DFT results

Zn2Si2P3Sb (C2) by r2SCAN+rVV10 → average volume per atom 20.6 Å³ per atom
Ba3Sr2Pd (Immm), (0 1 0) slab, 9.3 Å film by HSE06 (remark: doubtful: it includes the strain energy of another functional's geometry) → surface energy per unit area 0.32 J m-2
Ta3W5 (P4/mmm), (1 1 0) slab, 4.5 Å film by PET-MAD-S 1.6 (machine-learned potential) → surface energy per unit area 3.21 J m-2
TaNb2Co9 (P4/mmm) by r2SCAN → N(E) within ~0.4 eV of EF 0.836 states/eV per atom
Cd2Ta2O7 (Fd-3m) by MACE-MPA-0+D3(BJ) (machine-learned potential) → formation energy -2.44 eV per atom
AgCuAl2Te4 (I-42m) by HSE06 → average volume per atom 29.1 Å³ per atom
Pd3Te2 (Ibam), (0 1 0) slab, 21.9 Å film by PBEsol → calculated band-gap energy 0.00 eV
Sc5Sb4Se (Immm), (0 1 0) slab, 8.6 Å film by SOGGA (remark: doubtful: it includes the strain energy of another functional's geometry) → surface energy per unit area 0.68 J m-2